First-principles data

compound & space group & system & method & remark & E$_{surf}$ [J/m2] \\
\hline
Cs3CaSnCl7 & I4mm & (110) surface & r²SCAN+rVV10 & - & 0.2 \\
ScRh$_{3}$B$_{2}$ (21$\bar{3}$0) & P6/mmm & - & DFT-r2SCAN & - & 2.1 \\
NaHf$_{3}$Pd$_{5}$ (001) & P4/nmm & - & r²SCAN+rVV10 & - & 0.2 \\
LiLa$_{3}$ (221) & Pm$\bar{3}$m & - & DFT-PBE & - & 0.7 \\
Pt5SnP & P4/mmm & (111) surface & DFT-r2SCAN & perhaps lowered by a distortion & 1.2 \\
Er$_{5}$Pt$_{3}$ (10$\bar{1}$2) & P6$_{3}$/mcm & - & DFT-r2SCAN & - & 1.0 \\
alpha-Ta5Si3 & I4/mcm & (211) surface & DFT-r2SCAN & - & 2.5 \\
chalcopyrite NaPN$_{2}$ (100) & - & - & DFT-r2SCAN & - & 1.8 \\
BaCuSi (10$\bar{1}$2) & P6$_{3}$/mmc & - & DFT-PBE & - & 0.6 \\
Ho$_{2}$RhSi$_{3}$ (10$\bar{1}$1) & P6$_{3}$/mmc & another termination & DFT-r2SCAN & perhaps lowered by a distortion & 1.4 \\
CsPt$_{2}$Zn$_{2}$ (001) & I4/mmm & - & r²SCAN+rVV10 & - & 0.6 \\
hcp Y (10$\bar{1}$1) & P6$_{3}$/mmc & - & DFT-PBE & - & 1.0 \\
BaLaAu$_{2}$ (111) & Fm$\bar{3}$m & - & DFT-PBE & - & 0.5 \\
TaON (010) & Pnma & - & DFT-r2SCAN & - & 0.8 \\
θ-CuAl$_{2}$ (101) & - & - & DFT-r2SCAN & - & 1.2 \\
Yb$_{3}$GeO (010) & Pnma & - & r²SCAN+rVV10 & - & 1.1 \\